formula, system, method, remark, A_iso(⁸⁹Y) [MHz], anisotropic ⁸⁹Y hyperfine parameter b (A∥ = a + 2b) [MHz]
cubic Y2O3, "complex of Al replacing Y and Al replacing Y, charge +1, spin 1/2, on the Y site with 6 O at a mean 2.28 Å and the Y site with 6 O at a mean 2.28 Å, about C1 symmetry, nucleus: Y with 6 O at 2.22 to 2.38 Å, 4.68 Å from the atom with the most spin", PBEsol on HSE06 geometries, "a lower, rearranged state exists; the isotropic part lacks core polarization", -1.13, -1.45